Simulation summary

| Formula | Symmetry | Theory | Result |
|---|---|---|---|
| Ca2V(HPO4)2(PO4)·H2O | C2/c | r2SCAN+U | NV (300 K) 9.2e+20 cm^-3; splitting between the top valence band and the next same-spin band 0.00 eV; energy offset to the valence-band maximum of the other spin channel 1.46 eV |
| LaNiPoO6 | C2 | r2SCAN+U | NV (300 K) 1.7e+20 cm^-3; splitting between the top valence band and the next same-spin band 0.69 eV; energy offset to the valence-band maximum of the other spin channel 0.61 eV |
| YbMnF6 | P-1 | r2SCAN+U | NV (300 K) 7.3e+19 cm^-3; splitting between the top valence band and the next same-spin band 0.50 eV; energy offset to the valence-band maximum of the other spin channel 1.39 eV |
| Cs2LiCr3F12 | R-3m | r2SCAN+U | NV (300 K) 2.1e+21 cm^-3; splitting between the top valence band and the next same-spin band 0.00 eV; energy offset to the valence-band maximum of the other spin channel 1.89 eV |
| KLiNbBr6 | C2/c | r2SCAN+rVV10 | NV (300 K) 2.5e+20 cm^-3; splitting between the top valence band and the next same-spin band 0.00 eV; energy offset to the valence-band maximum of the other spin channel 1.85 eV |
| EuTi(BO3)2 | R-3 | DFT (r2SCAN) | NV (300 K) 2.6e+21 cm^-3; splitting between the top valence band and the next same-spin band 0.00 eV |
| Ba2CdReO6 | Fm-3m | DFT (r2SCAN) | NV (300 K) 8.8e+20 cm^-3; splitting between the top valence band and the next same-spin band 2.44 eV; energy offset to the valence-band maximum of the other spin channel 2.48 eV |
| LiNiGeO4 | Imma | r2SCAN+U | NV (300 K) 4.4e+19 cm^-3; splitting between the top valence band and the next same-spin band 0.06 eV; energy offset to the valence-band maximum of the other spin channel 1.21 eV |
| ZnMnF6 | R-3 | r2SCAN+U | NV (300 K) 9.8e+20 cm^-3; splitting between the top valence band and the next same-spin band 0.00 eV; energy offset to the valence-band maximum of the other spin channel 0.08 eV |
| Cs2Pd3USe6 | Fmmm | r2SCAN+rVV10 | NV (300 K) 4.1e+19 cm^-3; splitting between the top valence band and the next same-spin band 0.17 eV; energy offset to the valence-band maximum of the other spin channel 0.51 eV |
| FeV6Sb3O24 | R3 | r2SCAN+U | NV (300 K) 1.1e+21 cm^-3; splitting between the top valence band and the next same-spin band 0.00 eV; energy offset to the valence-band maximum of the other spin channel 0.01 eV |
| MnZrV2O6 | P1 | r2SCAN+U | NV (300 K) 3.1e+20 cm^-3; splitting between the top valence band and the next same-spin band 0.08 eV; energy offset to the valence-band maximum of the other spin channel 0.82 eV |
| Na2AgHgF8 | P-1 | DFT (r2SCAN) | NV (300 K) 1.3e+21 cm^-3; splitting between the top valence band and the next same-spin band 0.60 eV; energy offset to the valence-band maximum of the other spin channel 0.62 eV |
| MnH2Cl6 | C2/c | r2SCAN+U+rVV10 | NV (300 K) 1.1e+20 cm^-3; splitting between the top valence band and the next same-spin band 0.09 eV; energy offset to the valence-band maximum of the other spin channel 0.03 eV |
| EuF3 | Pnma | DFT (r2SCAN) | NV (300 K) 9.8e+20 cm^-3; splitting between the top valence band and the next same-spin band 0.00 eV; energy offset to the valence-band maximum of the other spin channel 1.13 eV |
| LiFe2OF5 | Pc | r2SCAN+U | NV (300 K) 4.7e+20 cm^-3; splitting between the top valence band and the next same-spin band 0.00 eV; energy offset to the valence-band maximum of the other spin channel 0.01 eV |
| Cs2NaCrO4 | P21 | r2SCAN+U | NV (300 K) 5.3e+20 cm^-3; splitting between the top valence band and the next same-spin band 0.00 eV; energy offset to the valence-band maximum of the other spin channel 2.40 eV |
| KMnVBr6 | C2/c | r2SCAN+U+rVV10 | NV (300 K) 3.2e+20 cm^-3; splitting between the top valence band and the next same-spin band 0.00 eV; energy offset to the valence-band maximum of the other spin channel 0.70 eV |
| C8H18Cl3FeN2O6 | C2 | r2SCAN+U+rVV10 | NV (300 K) 6.4e+20 cm^-3; splitting between the top valence band and the next same-spin band 0.12 eV; energy offset to the valence-band maximum of the other spin channel 0.17 eV |
| Ba2US6 | P42/nmc | r2SCAN+rVV10 | NV (300 K) 1.1e+20 cm^-3; splitting between the top valence band and the next same-spin band 0.00 eV; energy offset to the valence-band maximum of the other spin channel 0.97 eV |
| CsGeVCl6 | P312 | r2SCAN+U+rVV10 | NV (300 K) 2.6e+20 cm^-3; splitting between the top valence band and the next same-spin band 0.58 eV; energy offset to the valence-band maximum of the other spin channel 0.51 eV |
| CdScPuO6 | P-31c | DFT (r2SCAN) | NV (300 K) 2.7e+20 cm^-3; splitting between the top valence band and the next same-spin band 0.00 eV; energy offset to the valence-band maximum of the other spin channel 0.06 eV |
| CrRhSbO6 | P42nm | r2SCAN+U | NV (300 K) 2e+20 cm^-3; splitting between the top valence band and the next same-spin band 0.00 eV; energy offset to the valence-band maximum of the other spin channel 0.43 eV |
| Ca2PbCuF8 | P-1 | DFT (r2SCAN) | NV (300 K) 1e+20 cm^-3; splitting between the top valence band and the next same-spin band 0.31 eV; energy offset to the valence-band maximum of the other spin channel 0.01 eV |